At the r2SCAN (on a learned potential's structures, which DFT didn't relax again where its forces were small, with any size correction from that potential's own relaxations) level, Gd4N2Se3 (C2/m) (remark: here with no correction for the supercell's size) shows a migration barrier for interstitial Cu along the easiest path of 0.815 eV. According to r2SCAN (on a learned potential's structures, which DFT didn't relax again where its forces were small, with any size correction from that potential's own relaxations), corundum-type dititanium trioxide (ion: Cu, by: interstitial, directions: 1) has a migration barrier for interstitial Cu along the easiest path of 1.906 eV. According to r2SCAN (on a learned potential's structures, which DFT didn't relax again where its forces were small, with any size correction from that potential's own relaxations), HfTiO4 (P21212) has a migration barrier for interstitial Cu along the easiest path of 0.669 eV.